Simulation summary

Crystal; Space group; Functional; Result
Cu₃TiO₄; P2/m, No. 10; r²SCAN+U; "maximum magnetic moment on an individual atom 0.69 Bohr magnetons; net magnetization 0.00 T; energetic preference for ferromagnetism over the lowest-lying alternative ordering -2 meV per magnetic atom"
LiCaP; Pnma, No. 62; GW (G₀W₀@r²SCAN); calculated band gap 2.58 eV
ZnAlAsS; R3m, No. 160; r²SCANh; net magnetization 0.00 μB/atom
Au2TeS2; C2/m; r²SCAN+rVV10; net magnetization 0.00 μB/atom
Cu2AsS3; Cmc21; r²SCAN; mean atomic volume 19.7 Å³ per atom
Mn₂Co₅SiB₂; P4/mbm, No. 127; r²SCAN; mean atomic volume 9.8 Å³ per atom
Cd₅Se₄S; P3m1, No. 156; HSE06 with spin-orbit coupling where it matters, at 300 K; hole density-of-states effective mass (HSE06) 0.63 m_0
Y₃SbO₇; Cmcm, No. 63; HSE; heat of formation -3.08 eV per atom